Simulation summary

r2SCAN meta-GGA gives a neutral carbon-on-germanium antisite defect (C<sub>Ge</sub>) (next to 3 Ge and 1 Si) in trigonal Ge<sub>3</sub>Si<sub>2</sub>C in P3m1, trigonal (24-atom supercell, elemental reference states) a formation energy of 0.72 eV.

DFT (PBEsol) gives a neutral vacant gold site (Va<sub>Au</sub>) (12-fold site) in triclinic Sn<sub>2</sub>Au<sub>3</sub>Sr in P-1, triclinic (24-atom supercell, elemental reference states) a formation energy of 0.36 eV.

HSE06 hybrid DFT predicts that a neutral vacant platinum site (Va<sub>Pt</sub>) (site 3 of 4) in tetragonal GaPt<sub>9</sub>Hf<sub>2</sub> in P4/mmm, tetragonal (24-atom supercell, elemental reference states) (remark: doubtful: it includes the strain energy of another functional's geometry) has a formation energy of 2.53 eV.

HSE06 hybrid DFT predicts that a neutral antimony-on-tellurium antisite defect (Sb<sub>Te</sub>) (site 2 of 3) in triclinic Sc<sub>5</sub>SbTe<sub>5</sub> in P-1, triclinic (33-atom supercell, elemental reference states) (remark: doubtful: it includes the strain energy of another functional's geometry) has a formation energy of 0.54 eV.

SCAN predicts that a neutral sulfur-on-lead antisite defect (S<sub>Pb</sub>) (site 2 of 3) in triclinic Cd<sub>3</sub>Pb<sub>3</sub>S<sub>5</sub>Se in P1, triclinic (24-atom supercell, elemental reference states) (remark: doubtful: it includes the strain energy of another functional's geometry) has a formation energy of 1.89 eV.

HSE06 hybrid DFT predicts that a neutral tellurium-on-silicon antisite defect (Te<sub>Si</sub>) (site 1 of 2) in orthorhombic La<sub>5</sub>Si<sub>2</sub>Te in Fmmm, orthorhombic (32-atom supercell, elemental reference states) (remark: doubtful: it includes the strain energy of another functional's geometry) has a formation energy of -1.35 eV.

DFT-LDA gives a neutral vacant arsenic site (Va<sub>As</sub>) (next to 3 Ga and 1 In) in monoclinic GaIn<sub>6</sub>As<sub>2</sub>Sb<sub>5</sub> in Cm, monoclinic (42-atom supercell, elemental reference states) (remark: doubtful: it includes the strain energy of another functional's geometry) a formation energy of 2.10 eV.

DFT (PBEsol) predicts that a neutral missing Ni atom (site 2 of 3) in MnNi₄P₃Y₂ in P4̄m2 (pure-element reservoirs, 40-atom supercell) has a formation energy of 1.41 eV.

PET-OMAD-S (machine-learned potential) predicts that a neutral silver-on-germanium antisite defect (Ag<sub>Ge</sub>) in tetragonal HgCuAgGeSe<sub>4</sub> in I-4, tetragonal (32-atom supercell, elemental reference states) has a formation energy of 1.74 eV.

SevenNet-0 (machine-learned potential) gives a neutral silicon-on-hafnium antisite defect (Si<sub>Hf</sub>) in orthorhombic HfGeSi<sub>2</sub>O<sub>8</sub> in Immm, orthorhombic (48-atom supercell, elemental reference states) a formation energy of 2.38 eV.

SOGGA predicts that a neutral magnesium-on-silver antisite defect (Mg<sub>Ag</sub>) in hexagonal Ag<sub>2</sub>MgBa<sub>4</sub> in P6<sub>3</sub>/mmc, hexagonal (42-atom supercell, elemental reference states) (remark: doubtful: it includes the strain energy of another functional's geometry) has a formation energy of 0.25 eV.

DFT-LDA predicts that a neutral vacant nitrogen site (Va<sub>N</sub>) (site 5 of 6) in orthorhombic Al<sub>5</sub>GaN<sub>6</sub> in Amm2, orthorhombic (48-atom supercell, elemental reference states) (remark: doubtful: it includes the strain energy of another functional's geometry) has a formation energy of 6.20 eV.

vdW-DF-cx gives a neutral cesium-on-potassium antisite defect (Cs<sub>K</sub>) in trigonal Cd<sub>2</sub>KCsP<sub>2</sub> in P-3m1, trigonal (24-atom supercell, elemental reference states) (remark: doubtful: it includes the strain energy of another functional's geometry) a formation energy of -0.04 eV.

DFT (PBEsol) gives a neutral vacant indium site (Va<sub>In</sub>) in triclinic In<sub>4</sub>Ba<sub>9</sub> in P-1, triclinic (26-atom host supercell, In-rich regime) a formation energy of 1.22 eV.

DFT (PBEsol) predicts that a neutral vacant vanadium site (Va<sub>V</sub>) (15-fold site) in orthorhombic V<sub>3</sub>C in Pmmn, orthorhombic (32-atom host supercell, C-rich regime) has a formation energy of 3.14 eV.

r2SCAN meta-GGA gives a neutral vacant silicon site (Va<sub>Si</sub>) (site 10 of 13) in monoclinic Ge<sub>2</sub>Si<sub>13</sub>C in Cm, monoclinic (32-atom supercell, elemental reference states) (remark: doubtful: it includes the strain energy of another functional's geometry) a formation energy of 3.08 eV.

DFT (PBEsol) predicts that a neutral vacant boron site (Va<sub>B</sub>) in tetragonal Al<sub>3</sub>BN<sub>2</sub>P<sub>2</sub> in P-4m2, tetragonal (64-atom supercell, elemental reference states) has a formation energy of 1.94 eV.

MACE-MPA-0 (machine-learned potential) predicts that a neutral vacant indium site (Va<sub>In</sub>) in orthorhombic InSr<sub>3</sub>O in Pmma, orthorhombic (30-atom supercell, elemental reference states) has a formation energy of 1.16 eV.

r2SCAN meta-GGA gives a neutral Pd vacancy in SrPdSn3 in I4mm (25-atom cell, from the pure elements) a formation energy of 1.66 eV.

DFT (PBEsol) gives a neutral tungsten-on-manganese antisite defect (W<sub>Mn</sub>) in cubic MnMoWV in F-43m, cubic (32-atom supercell, elemental reference states) (remark: doubtful: the cells may be in different spin or electronic states, so their differences needn't come from the stated change) a formation energy of 0.25 eV.

DFT (PBEsol) gives a neutral phosphorus-on-arsenic antisite defect (P<sub>As</sub>) (site 1 of 2) in orthorhombic Ga<sub>7</sub>PAs<sub>2</sub>Sb<sub>4</sub> in Imm2, orthorhombic (28-atom supercell, elemental reference states) a formation energy of -0.02 eV.

PET-OMAD-S (machine-learned potential) predicts that a neutral vacant sulfur site (Va<sub>S</sub>) (site 1 of 3) in trigonal W<sub>3</sub>NbS<sub>3</sub>Se<sub>5</sub> in P3m1, trigonal (36-atom supercell, elemental reference states) (remark: doubtful: it includes the strain energy of another functional's geometry) has a formation energy of 3.73 eV.

r2SCAN meta-GGA predicts that a neutral vacant sulfur site (Va<sub>S</sub>) in orthorhombic Cu<sub>2</sub>Cs<sub>2</sub>SSe in Amm2, orthorhombic (36-atom supercell, elemental reference states) has a formation energy of 3.82 eV.

DFT (PBEsol) predicts that a neutral Os-on-Li antisite (6-fold site) in Li4OsH6 in R-3c (44-atom cell, from the pure elements) has a formation energy of 4.37 eV.